1. a-InGaZnO4, O atom (bonded to 1 In, 1 Ga and 1 Zn; 3.37 Å from the defect) at interstitial H (charge -1; as H on metal; nearest metals Zn at 1.6 Å, Ga at 1.9 Å, Zn at 2.7 Å, Zn at 3.0 Å and Zn at 3.6 Å): LAK on r2SCAN geometries (remark: such values missed their lab check; a learned potential made the glass; usually not the lowest form at this charge) quadrupole coupling C_Q of ¹⁷O 3.84 MHz